A Sc_i center in Si (elemental silicon) (charge 0, spin 3/2, about Td symmetry, nucleus: Si with 4 Si at 2.35 to 2.36 Å, 8.06 Å from the atom with the most spin, mean of 24 alike) was studied in r²SCAN on HSE06 geometries (remark: the ground state is unsure; sensitive to the k-mesh), where its net spin on the atom (in its Voronoi cell) equals 0.007 electrons.